Computed values

At the HSE06 level, a Ni dopant on a Si site in Si₂N₂O (space group Cmc2₁) (charge -2, spin 1, about C1 symmetry) shows a sum of N atomic spin populations of 0.17 electrons, a sum of Ni atomic spin populations of 1.74 electrons, a sum of O atomic spin populations of 0.05 electrons and a sum of Si atomic spin populations of 0.04 electrons. At the DD-PBE0 on HSE06 geometries level, a N dopant on an O site neighboring a N dopant on an O site in anatase TiO₂ (space group I4₁/amd) (charge +1, spin 1/2, about Cs symmetry) (remark: this charge is never the stable one) shows a sum of N atomic spin populations of 0.67 electrons, a sum of O atomic spin populations of 0.08 electrons and a sum of Ti atomic spin populations of 0.25 electrons.